2H-WS2 in P63/mmc, interstitial Al / DD-RSH-CAM (remark: further charges may be stable) / zero phonon line (electron capture at charge +2): 1.23 eV / relaxation energy (electron capture at charge +2): 0.03 eV / emission peak if radiative (electron capture at charge +2): 1.20 eV / emission width at 300 K (electron capture at charge +2): 0.09 eV